Computed values

Compound & Space group & Case & measured & Method & Remark & Result \\
\hline
Zn₃Cd₅Se₄Te₄ & Cm, #8 & - & - & DFT-r2SCAN & - & mean atomic volume 29.5 Å³ per atom \\
H₄CoO₂F₂ & C2/m, #12 & - & - & BEEF-vdW & - & mean atomic volume 9.2 Å³ per atom \\
ZnWS₄ (zinc tungsten sulfide) & P2/c, #13 & - & - & PET-OMAD-S (machine-learned potential) & - & mean atomic volume 20.8 Å³ per atom \\
Sc2PdSb3 & P-4m2 & +1.5% biaxial strain in the (001) plane & - & DFT-r2SCAN & - & out-of-plane strain ε⊥ for the (001) orientation -1.535 % \\
TiV5W2 & I4/mmm & - & - & DFT-r2SCAN & - & mean atomic volume 14.3 Å³ per atom \\
CaLaPt₂Si₄ (calcium lanthanum platinum silicide) & Amm2, #38 & - & - & DFT-r2SCAN & - & Debye temperature from elastic constants 334.1 K \\
C7H7NO2S4 & P21/c & - & - & r²SCAN+D3(BJ) & doubtful & directionally averaged hole effective mass (harmonic mean) 4.587 m₀ \\
SbAlCl₆ & C2/m, #12 & - & - & HSE06+D3 & - & theoretical E_gap 4.56 eV \\
Fe₅Sn intermetallic & C2/m, #12 & spins ferromagnetic & - & DFT-r2SCAN & - & magnetic moment 2.16 μ_B/atom \\
IrRu₄Ag₃ intermetallic & P3m1, #156 & on the lattice of IrCo4Ag3 & - & PBEsol+DMFT & - & maximum long-time d-shell magnetic moment in the paramagnetic phase 0.104 Bohr magnetons; largest unscreened (instantaneous) d-shell local moment 1.567 Bohr magnetons; quasiparticle mass renormalisation 1.114 \\
Pt₂CuAl₄ intermetallic & I4/mmm, #139 & on the lattice of Co2CuAl4 & - & DFT-r2SCAN & - & isotropic Poisson ratio (VRH) 0.331; aggregate compressional wave velocity VP 5.788 km s⁻¹; transverse sound velocity vt of the polycrystalline aggregate 2.908 km s⁻¹; Debye temperature from elastic constants 410.2 K \\
ZnO₂ (zinc oxide) & Pa3̄, #205 & -3% uniaxial strain along [111] & - & DFT-PBEsol & - & strain energy per atom 4.989 meV per atom; axial stress under uniaxial loading (tensile positive) -5.170 GPa \\
Cu₂Ge (copper germanide) & P6̄2m, #189 & - & - & DFT-r2SCAN & - & DOS near EF (about ±0.2 eV) 0.281 states/eV per atom; structural energy difference relative to the Fm3̄m form 39.89 meV per atom \\
Fe₃Ni intermetallic & Cmmm, #65 & - & - & SCAN & doubtful: it includes the strain energy of another functional's geometry & E_f -0.04 eV/atom \\
Fe9Al2Si & P-3m1 & - & - & DFT-r2SCAN & - & bulk modulus K 168 GPa \\
CuGeF₄ & C2/c, #15 & - & - & DFT-PBEsol & without LO-TO splitting & highest Γ-point phonon frequency 497 cm-1 \\
Cu₂PdAuSn₂ intermetallic & P4/nmm, #129 & - & - & DFT-r2SCAN & - & E_f -0.14 eV/atom \\
Pt₂CoPdNi₄Si₄ & Amm2, #38 & +1% biaxial strain in the (001) plane & - & DFT-PBEsol & - & mean atomic volume 12.2 Å³ per atom \\
Lu4Sc2RhO12 & P1 & - & - & DFT-PBEsol & - & E_f -2.96 eV/atom \\
CH₃N₃O₂Se & P1̄, #2 & +1.6% biaxial strain in the (010) plane, other dimensions held & - & r²SCAN+D3(BJ) & - & directionally averaged hole effective mass (harmonic mean) 3.971 m₀; strain energy per atom 0.575 meV per atom; mean in-plane stress (negative in compression) 0.473 GPa \\
BaCrSe₃ (barium chromium selenide) & Pm3̄m, #221 & - & - & DFT-PBEsol & not the ground state & second-order elastic constant C44 16.59 GPa; maximum local spin moment 2.636 Bohr magnetons; isotropic Poisson ratio (VRH) 0.407; aggregate compressional wave velocity VP 3.618 km s⁻¹; transverse sound velocity vt of the polycrystalline aggregate 1.435 km s⁻¹; Debye temperature from elastic constants 168.4 K \\
In₂Al₂PAs₃ & Cmmm, #65 & at 2 GPa & - & LAK & - & theoretical E_gap 0.00 eV \\
MoRuCoAl & Pmmm & on the lattice of TaRuCoAl & - & DFT-HSE06 & - & magnetic moment 0.50 μ_B/atom \\
Zr₂TiCN₂ & P3m1, #156 & +1.2% shear strain between [0001] and [1-100] & - & DFT-r2SCAN & - & ⟨dNN⟩ 2.230 Å; shortest C–X distance (X in the first shell) 2.182 Å; longest center-to-vertex distance in the C coordination polyhedron 2.287 Å \\
LuFeSi & Cmcm & - & - & DFT-r2SCAN & doubtful: it relaxed to a cell whose proportions differ from the given one's by over 8% & isotropic Poisson ratio (VRH) 0.252; aggregate compressional wave velocity VP 4.509 km s⁻¹; transverse sound velocity vt of the polycrystalline aggregate 2.598 km s⁻¹; Debye temperature from elastic constants 336.7 K \\
TaW₆Ru intermetallic & P4/mmm, #123 & - & - & PET-OMat-S (machine-learned potential) & - & bulk modulus K 276 GPa \\
C8H7BrO2 & P-1 & +1% biaxial strain in the (001) plane & - & r²SCAN+D3(BJ) & - & theoretical lowest direct bandgap 2.655 eV \\
Sb₂AlNAs₂ & P3̄m1, #164 & - & - & DFT-r2SCAN & - & ρ 6.330 g/cm3; ⟨dNN⟩ 2.583 Å; lattice parameter along the a axis 3.799 Å; unit cell dimension c 9.115 Å; average Sb-site bond length (3 nearest neighbors) 2.542 Å \\
Cr₃Co intermetallic & Pm3̄n, #223 & -1.6% uniaxial strain along [001] & - & DFT (LDA) & - & DOS near EF (about ±0.2 eV) 1.652 states/eV per atom; spin polarization near EF -2.92 %; maximum local spin moment 0.296 Bohr magnetons \\
In₂O₃ (indium oxide) & C2/m, #12 & - & In2O3 (cubic, Ia-3): density 7.18 g/cm³ (298 K) & DFT-r2SCAN & - & ρ 6.949 g/cm3; ⟨dNN⟩ 2.090 Å; lattice parameter along the a axis 12.14 Å; b 3.313 Å; unit cell dimension c 6.876 Å; angle between the a and c axes of the conventional cell 106.3 ° \\
Mn₃C (manganese carbide) & Pnma, #62 & - & - & MACE-MPA-0 (machine-learned potential) & - & mean atomic volume 9.2 Å³ per atom \\
CoSnF₆ (cobalt tin fluoride) & R3̄, #148 & - & - & vdW-DF-cx & - & maximum local spin moment 2.677 Bohr magnetons \\